Calculated properties

hexagonal La2O3 [P-3m1], La vacancy (VLa), charge -2, spin 1/2, about Cs symmetry, nucleus: La with 7 O at 2.30 to 2.96 Å, 2.86 Å from the atom with the most spin, mean of 2 alike / DD-PBE0 on HSE06 geometries (remark: this charge is never the stable one; the state is in doubt; the isotropic part lacks core polarization) / isotropic HFCC for lanthanum-139 -24.3 MHz / anisotropic HF constant b of ¹³⁹La (defined by A∥ = a + 2b) -2.11 MHz